{"formula": "Li3Tl3CrBr8", "sg": "C2/m, No. 12", "xc": "HSE06", "calculated band-gap energy [eV]": 2.2}
{"formula": "NdYBr5", "sg": "P21/m, No. 11", "xc": "HSE06", "remark": "4f levels left out", "calculated band-gap energy [eV]": 0.9}
{"formula": "ordered Mg2Sn0.75Ge0.25", "sg": "Pm-3m, No. 221", "xc": "HSE06", "calculated band-gap energy [eV]": 0.4}
{"formula": "RaSrPo2", "sg": "R-3m, No. 166", "xc": "HSE06", "calculated band-gap energy [eV]": 2.2}
{"formula": "CsMgPO4", "sg": "Pnma", "xc": "r²SCAN", "calculated band-gap energy [eV]": 5.3}
{"formula": "Ti3Pd4Sb4", "sg": "Pm, No. 6", "xc": "r²SCAN", "calculated band-gap energy [eV]": 0.0}
{"formula": "Bi2O2(AsO4)", "sg": "P21/c, No. 14", "xc": "HSE06", "calculated band-gap energy [eV]": 0.0}
{"formula": "Cr3FeAl2", "sg": "P4mm, No. 99", "xc": "HSE06", "calculated band-gap energy [eV]": 0.0}
{"formula": "KLiHg2Cl6", "sg": "R-3, No. 148", "xc": "r²SCAN+rVV10", "calculated band-gap energy [eV]": 3.0}
{"formula": "CsTl2NbBr8", "sg": "P2/m, No. 10", "xc": "HSE06", "calculated band-gap energy [eV]": 1.2}
{"formula": "MnCo3", "sg": "Pmmn", "xc": "r²SCAN", "calculated band-gap energy [eV]": 0.0}
{"formula": "Rb2K2HgBi2", "sg": "R-3m, No. 166", "xc": "HSE06", "calculated band-gap energy [eV]": 0.9}